Computed values

Formula & System & Theory & Fe 3d AO contribution to the ionized MO (vertical ionization) [%] & C 2p AO contribution to the ionized MO (vertical ionization) [%] & O 2p AO contribution to the ionized MO (vertical ionization) [%] & r$_{rms}$ (ionized orbital, vertical ionization) [Å] \\
\hline
gaseous Fe(CO)3(py) & name: tricarbonyl(pyridine)iron & ωB97M-V//ωB97X-D3(BJ) & 56 & 22 & 16 & 1.6 \\